DFT results

CaC2N2S2 in C2/c; DFT-PBEsol; K0 32 GPa